Calculated properties

HSE06 hybrid DFT run on polar orthorhombic hafnium(IV) oxide in Pca2₁, Si_Hf–Si_Hf complex, charge -1, spin 1/2, about C1 symmetry, nucleus: O with 3 Hf at 2.05 to 2.19 Å, 2.74 Å from the atom with the most spin (remark: this charge is never the stable one; the electron may be partly the host's own) finished: local p-channel spin population (PAW-sphere projection) = 0.013 electrons
HSE06 hybrid DFT run on h-BN in P63/mmc, Si on B's site next to a vacancy of B, at the measured lattice, charge -3, spin 1/2, about C1 symmetry, nucleus: N with 2 B at 1.44 to 1.57 Å and 1 Si at 1.69 Å, part of the defect, 1.69 Å from the atom with the most spin finished: local p-channel spin population (PAW-sphere projection) = 0.051 electrons
HSE06 hybrid DFT run on monoclinic zirconium(IV) oxide in P2₁/c, Sc_Zr–Sc_Zr complex, charge -1, spin 1/2, about C1 symmetry, nucleus: O with 2 Zr at 2.02 to 2.13 Å and 1 Sc at 2.06 Å, 2.79 Å from the atom with the most spin (remark: this charge is never the stable one) finished: local p-channel spin population (PAW-sphere projection) = 0.021 electrons
HSE06 hybrid DFT run on wurtzite aluminium nitride in P6₃mc, Ga_Al–Hᵢ complex, charge 0, spin 1/2, about Cs symmetry, nucleus: N with 3 Al at 1.88 to 1.92 Å, 1 Ga at 1.95 Å and 1 H at 2.12 Å, 2.12 Å from the atom with the most spin, mean of 2 alike (remark: this charge is never the stable one) finished: local p-channel spin population (PAW-sphere projection) = 0.043 electrons
HSE06 hybrid DFT run on ordered Hf₀.₅Zr₀.₅O₂ in Pc, Au_Hf, polar orthorhombic phase, Hf and Zr in alternate (001) planes, charge -2, spin 1/2, about C1 symmetry, nucleus: O with 1 Zr at 2.07 Å, 1 Hf at 2.08 Å and 1 Au at 2.09 Å, 2.09 Å from the atom with the most spin finished: local p-channel spin population (PAW-sphere projection) = 0.086 electrons
HSE06 hybrid DFT run on β-gallium sesquioxide in C2/m, Hf_Ga–Li_Ga complex, charge +1, spin 1, on the Ga site with 4 O at a mean 1.84 Å and the Ga site with 6 O at a mean 2.00 Å, about C1 symmetry, nucleus: O with 1 Li at 1.94 Å and 2 Ga at 2.01 to 2.02 Å, with the most spin finished: local p-channel spin population (PAW-sphere projection) = 0.725 electrons
HSE06 hybrid DFT run on θ-aluminum(III) oxide in C2/m, V_O–V_O complex, charge -1, spin 1/2, on the O site with 3 Al at a mean 1.83 Å and the O site with 3 Al at a mean 1.79 Å, about C1 symmetry, nucleus: O with 3 Al at 1.79 to 1.87 Å, 4.2 Å from the atom with the most spin finished: local p-channel spin population (PAW-sphere projection) = 0.012 electrons
HSE06 hybrid DFT run on α-quartz silicon(IV) oxide in P3₂21, B_Si–Liᵢ complex, charge -1, spin 1/2, about C1 symmetry, nucleus: O with 2 Si at 1.60 to 1.70 Å, 1.7 Å from the atom with the most spin (remark: this charge is never the stable one) finished: local p-channel spin population (PAW-sphere projection) = 0.090 electrons
HSE06 hybrid DFT run on wurtzite GaN in P63mc, B on Ga's site next to Mn on Ga's site, charge 0, spin 2, about C1 symmetry, nucleus: N with 3 Ga at 1.92 to 1.94 Å and 1 Mn at 2.00 Å, 2.0 Å from the atom with the most spin finished: local p-channel spin population (PAW-sphere projection) = 0.008 electrons